First-principles data

[r²SCAN+rVV10] RbFe2Se3 (Cmcm), at 600 K: lattice thermal conductivity = 0.56 W/(m K), isotopically pure lattice thermal conductivity = 0.57 W/(m K), lattice thermal conductivity in 100 nm grains = 0.53 W/(m K), lattice thermal diffusivity = 0.36 mm²/s, isochoric heat capacity = 1.58 MJ/(m³ K), heat capacity weighted anharmonic linewidth percent of frequency = 6.0
[r2SCAN] Sr7Sn(BO3)6 (R-3), at 300 K: lattice thermal conductivity within one 100 nm grain (a) = 1.0 W/(m K), lattice thermal conductivity within one 100 nm grain (b) = 1.0 W/(m K), lattice thermal conductivity within one 100 nm grain (c) = 1.2 W/(m K)